formula	symmetry	theory	real part of the relative permittivity at 633 nm	absorptive part ε$_2$ of the complex permittivity for 633 nm light
NbLa$_4$N$_5$	I4, No. 79	r2SCAN meta-GGA	3.2	2.0
HfZr2Cu4Si4	Immm	r2SCAN meta-GGA	12	20
V$_2$Sc$_2$C$_3$	C2/m, No. 12	r2SCAN meta-GGA	1.8	16
ordered HgTe$_{0.25}$Se$_{0.5}$S$_{0.25}$	I-42m, No. 121	r2SCAN+rVV10	11	6.5